Computed values

| formula | space group | case | functional | result |
|---|---|---|---|---|
| tetragonal Cu2CdTiTe4 | I-42m | - | r2SCANh | volume per atom 28.9 Å3/atom |
| 3R-CuRhO2 | - | temperature: 300, mass of: O, mass: 64.0 | Boltzmann equation in the hybrid HSE06, with O's mass set to 64 | average κL at room temperature (HSE06 BTE, one element's mass modified) 52.58 W m-1 K-1; phonon thermal conductivity κph in the best heat-conducting direction at room temperature from HSE06 Boltzmann transport, with the mass of one atomic species altered 55.23 W m-1 K-1; smallest principal value of the HSE06 BTE lattice thermal conductivity tensor at room temperature with the mass of one element artificially altered 47.30 W m-1 K-1; lattice thermal conductivity anisotropy ratio κ_max/κ_min at room temperature (BTE, HSE06, one element's mass changed) 1.17; isotopically pure κ_lat at room temperature (orientational average, phonon BTE, HSE06, mass substitution on one element) 53.53 W m-1 K-1; average phonon linewidth-to-frequency ratio at room temperature from the HSE06 Boltzmann transport equation with the mass of one element altered 0.40 % |